The reaction Ru(chd)(CO)3 → Ru(chd)(CO)2* + CO* (Ru(chd)(CO)3 = tricarbonyl(1,3-cyclohexadiene)ruthenium) at a full inhibitor layer of aniline (bound by aniline → C6H6N* + ½ H2; 5.4 per nm²), less one molecule per cell, on bare Cu(111) slab (in-plane cell area 1.48 nm², pressure of the gas 10 Pa) was studied in transition-state theory on rev-vdW-DF2//r2SCAN+rVV10 (remark: not checked against measurements; from a constrained structure, not a true saddle; the final products' energy is unknown; with estimated vibrations), where its log10 of the net rate per site in s⁻¹, ignoring competing reactions (150 °C) equals -32.7, its log10 of the net rate per site in s⁻¹, ignoring competing reactions (250 °C) equals -26.8 and its log10 of the net rate per site in s⁻¹, ignoring competing reactions (350 °C) equals -22.7. The reaction [CH3O]* + Ru(PhEt)(Et-chd) → [CH3O]Ru(PhEt)* + Et-chd (Ru(PhEt)(Et-chd) = (1-ethyl-1,4-cyclohexadiene)(ethylbenzene)ruthenium) at a full inhibitor layer of trimethoxy(propyl)silane (bound by Si(nPr)(OMe)3 → SiC5H13O2* + CH3O*; 1.7 per nm²), less one molecule per cell, on clean TiN(100) (in-plane cell area 1.78 nm², pressure of the gas 10 Pa) was studied in transition-state theory on rev-vdW-DF2//r2SCAN+rVV10 (remark: not checked against measurements; a spectator ligand has slipped on or left its metal; from a constrained structure, not a true saddle; the separated products may be too high; with estimated vibrations), where its log10 of the net rate per site in s⁻¹, ignoring competing reactions (350 °C) equals -18.1.